Computed values

crystal & symmetry & functional & calculated energy gap [eV] \\
\hline
Tl$_{6}$Ti$_{2}$O$_{6}$Se & C2/m, monoclinic & G0W0 with spin-orbit coupling & 2.00 \\